Calculated properties

Formula, Case, Method, Remark, per-cell infrared absorption intensity for light polarized normal to the surface [km/mol]
α-cristobalite SiO2(101) with 4.9 single silanols per nm², "band of the O-H stretch of hydrogen-bonded OH bonded to Si (one mode per cell) at the reacting site after the step O-Hf(C5H5)(NMe2)(OH)* + H2O → O-Hf(C5H5)(OH)2* + HNMe2 (earlier: HfCp(NMe2)3 binds at O-H and loses NMe2 as HNMe2, then H2O replaces the grafted group's NMe2 with OH, releasing HNMe2), 1.6 nm² cell", rev-vdW-DF2, not checked against measurements; the product may have lower forms, 190